{"compound": "CaNb6Sn6", "space_group": "P6/mmm", "system": "Cd substituting for Sn (site 1 of 3), 1 in 12", "method": "DFT-r2SCAN", "substitution energy [eV]": 1.45}
{"compound": "Mn2IrCo2PtAl2", "space_group": "P-4m2", "system": "Fe substituting for Co (site 1 of 2), 1 in 8", "method": "DFT-r2SCAN", "substitution energy [eV]": 0.80}
{"compound": "PbAt2", "space_group": "C2/m", "system": "I substituting for At, 1 in 24", "method": "rVV10", "substitution energy [eV]": -0.45}
{"compound": "ordered Mg0.25Hg0.75Se0.25Te0.75", "space_group": "R3m, #160", "system": "substitutional As impurity at the Te site (As(Te)) (next to 1 Hg and 3 Mg), 1 in every 12 substituted", "method": "DFT-HSE06", "remark": "doubtful: it includes the strain energy of another functional's geometry", "substitution energy [eV]": 1.76}
{"compound": "Mg2SiO4", "space_group": "P-3m1", "system": "Rh substituting for Mg (site 1 of 2), 1 in 12", "method": "PET-OMat-S+D3(BJ) (machine-learned potential)", "substitution energy [eV]": 6.54}
{"compound": "ScZr5N6", "space_group": "C2/m, #12", "system": "substitutional Sn impurity at the Zr site (Sn(Zr)) (site 3 of 3), 1 in every 15 substituted", "method": "DFT-r2SCAN", "substitution energy [eV]": 6.30}
{"compound": "SrBi2O4", "space_group": "C2/m, #12", "system": "substitutional Ca impurity at the Sr site (Ca(Sr)), 1 in every 4 substituted", "method": "r²SCAN+D3(BJ)", "substitution energy [eV]": 0.09}
{"compound": "Tl2Hg3Se4", "space_group": "C2/c, #15", "system": "substitutional As impurity at the Se site (As(Se)) (site 1 of 2), 1 in every 16 substituted", "method": "DFT-r2SCAN", "substitution energy [eV]": 1.62}
{"compound": "Cr3Si-type Ti3Pt", "system": "substitutional vanadium impurity at the Pt site, 1 in every 8 substituted", "method": "r²SCAN+SOC", "substitution energy [eV]": 3.48}
{"compound": "beta-Ga2Se3", "space_group": "Cc", "system": "Cr substituting for Ga (site 2 of 2), 1 in 12", "method": "DFT-HSE06", "substitution energy [eV]": 0.94}
{"compound": "ordered Mg0.5Cd0.25Hg0.25Se", "space_group": "I-42m, #121", "system": "substitutional Bi impurity at the Se site (Bi(Se)), 1 in every 16 substituted", "method": "TM", "remark": "doubtful: it includes the strain energy of another functional's geometry", "substitution energy [eV]": 2.83}
{"compound": "Ga3Se2S", "space_group": "P3m1, #156", "system": "substitutional As impurity at the Se site (As(Se)) (site 4 of 4), 1 in every 12 substituted", "method": "HSE06+D3(BJ)", "remark": "doubtful: it includes the strain energy of another functional's geometry", "substitution energy [eV]": 1.96}